We ran HISS on K2MnI5 (100) [I4mm] (8.3-Å-thick slab) and found that its calculated E_g is 1.0 eV.
When SrRh2 (10-10) [P63/mmc] (4.7-Å-thick slab) is calculated with DFT (r2SCAN), the vacuum work function is 2.5 eV.
We ran BLYP on a (110)-cut slab of Co3Pt2Al (~8 Å thick ({110} of the parent tetragonal lattice)) and found that its vacuum work function is 4.6 eV.
We ran DFT (r2SCAN) on Nb3Au2 (110) [I4/mmm] (7.2-Å-thick slab) and found that its electronic DOS in a window of about ±0.2 eV centered on the Fermi energy is 0.760 states/eV per atom.
When the Nb_V defect (site 2 of 2) in V4MoRh5 [P4/mmm] (12.5% Nb-doped) is calculated with hybrid DFT (HSE06), the electronic DOS in a window of about ±0.4 eV centered on the Fermi energy is 0.741 states/eV per atom.
When the v_Na^{0} defect in Na2FeSe2 [Ibam] (simulation box of 30 atoms) is calculated with DFT-PBEsol (remark: not the ground state), the total magnetization of the cell is 23 μB and the highest spin magnetic moment among all atomic sites is 3.146 μB.
We ran DFT (r2SCAN) on the v_Si^{0} defect in ZnSiO3 (zinc metasilicate) [Pnma] (simulation box of 40 atoms) and found that its avg. 1NN radial relaxation around the defect (+ outward, − inward) is 0.144 angstrom.
We ran SevenNet-0 (machine-learned potential) on Ba2Sr3Pd (010) [Immm] (11.9-Å-thick slab) and found that its surface energy γ is 0.1 J m⁻².
We ran DFT (LDA) on a two-dimensional crystal of PbBi2S4 [R-3m] (1 layer thick) and found that its VBM depth below vacuum is 6.5 eV.
We ran rVV10 on Sb substituting for Sn (site 2 of 2) in K3AuSn4 [Pmmn] (1 in 16) (remark: doubtful: it includes the strain energy of another functional's geometry) and found that its substitutional energy is 0.1 eV.
When Ca2AgIn [Fm-3m] is calculated with MACE-MPA-0 (machine-learned potential), the formation energy is -0.4 eV per atom.
We ran r2SCAN+D3(BJ)-ATM on the v_Se^{0} defect (site 1 of 3) in HfSn2Se6 [P-3m1] (simulation box of 36 atoms) (remark: doubtful: the moment doesn't fit the electron count, so bands are partly filled on this k-mesh) and found that its total magnetization of the cell is 1.237 μB and its highest spin magnetic moment among all atomic sites is 0.139 μB.
We ran hybrid DFT (HSE06) on the (10-10) surface of Ti2Co3Si [P63/mmc] (8.3 Å film) and found that its vacuum work function is 4.1 eV.
We ran DFT (r2SCAN) on the v_C^{0} defect (next to 3 Nb and 3 Ti) in NbTi2C3 [P-3m1] (simulation box of 24 atoms) and found that its avg. 1NN radial relaxation around the defect (+ outward, − inward) is 0.074 angstrom and its largest displacement magnitude among host-lattice atoms is 0.083 angstrom.
When Al2VO5 (001) [Cmcm] (9.6-Å-thick slab) is calculated with DFT (r2SCAN), the calculated E_g is 1.2 eV.
When LaNiIn (10-10) [P-62m] (12.8-Å-thick slab) is calculated with DFT (r2SCAN), the mean nearest-neighbour distance is 2.798 angstrom, the height difference between the highest and lowest nuclei in the film is 11.49 angstrom and the shortest interatomic distance d_min is 2.670 angstrom.
We ran DFT (r2SCAN) on Tl substituting for In (site 1 of 2) in Ti2In5 [P4/mbm] (1 in 20) and found that its substitutional energy is 0.5 eV.
When Pb substituting for Mg in Mg2YPd5 [I4/mmm] (1 in 8) is calculated with hybrid DFT (HSE06), the electronic DOS in a window of about ±0.4 eV centered on the Fermi energy is 0.268 states/eV per atom.
When Ga8Si3GeO4 [C2] is calculated with DFT-PBEsol, the electronic DOS in a window of about ±0.4 eV centered on the Fermi energy is 0.111 states/eV per atom and the ΔH_mix relative to Ga2SiO (I-42d) and Ga2GeO (I-42d) is 0.293 meV atom⁻¹.
We ran r2SCAN+SOC on the Zn_Au defect (14-fold site) in Mg4Au3As [R-3m] (site fraction 1/12) and found that its electronic DOS in a window of about ±0.4 eV centered on the Fermi energy is 0.258 states/eV per atom.
We ran PBEsol+D3 on the v_Cd^{0} defect in BeCdSe2 [P-4m2] (simulation box of 32 atoms) (remark: doubtful: the moment doesn't fit the electron count, so bands are partly filled on this k-mesh) and found that its calculated width of the largest electronic gap close to E_F is 1.250 eV and its calculated energy separation between the highest filled and lowest empty states is 0.000 eV.
We ran DFT (r2SCAN) on V substituting for Mo in A15 Mo3Ge [Pm-3n] (1 in 24) and found that its electronic DOS in a window of about ±0.4 eV centered on the Fermi energy is 0.485 states/eV per atom.
We ran DD-r2SCANH on Br substituting for O (site 3 of 3) in β-Li3PO4 [Pmn21] (1 in 16) and found that its calculated energy separation between the highest filled and lowest empty states is 4.670 eV, its total magnetization of the cell is 1 μB and its highest spin magnetic moment among all atomic sites is 0.298 μB.
We ran DFT (r2SCAN) on the (010) surface of Be2HgZnSe4 [Cm] (7.7 Å film) and found that its VBM depth below vacuum is 6.0 eV.